First-principles data

r2SCAN gives a Vac(Y)× center in Al₃NiY₃Zn₂ in P6̄2m, No. 189 (27-atom simulation cell) a mean outward shift of the defect site's first shell of neighbours of -0.057 Å and a largest shift of a host atom of 0.156 Å.
r2SCAN+rVV10 predicts that a H(O) center (next to 2 Mo and 2 Ni) in Mo₃Ni₂O₈ in P6₃mc, No. 186 (substituted fraction x = 1/16) (remark: doubtful: the cells may differ in a second way, such as a distortion that only some of them made, so their differences needn't come from the stated change) has a largest spin moment on one atom of 1.650 μB.
HSE06 gives HfP₄Zr₃ in Pm3̄m, No. 221 a density of states within about 0.4 eV of the Fermi level of 0.376 states/eV per atom.
BEEF-vdW predicts that Ca₂GaPd₂ in C2/c, No. 15 has a density of states within about 0.2 eV of the Fermi level of 0.357 states/eV per atom.
LDA gives a Sb(Ge) center in Cu₂Ge₂Mg₂Y in R3̄m, No. 166 (substituted fraction x = 1/8) a density of states within about 0.4 eV of the Fermi level of 0.238 states/eV per atom.
PET-OMat-S (machine-learned potential) predicts that the (001) surface of CuNi in I4₁/amd, No. 141 (15.7-Å-thick slab) has a surface energy of 2.1 J/m2.
r2SCAN+D3(BJ) predicts that a sheet of AlPS₄ in C2/m, No. 12 (3 ML) has an electron effective mass of 0.47 m_e.
HSE06 predicts that the (100) surface of Ni₆SnTe₂ in I4mm, No. 107 (7.5-Å-thick slab) has a calculated band gap of 0.0 eV.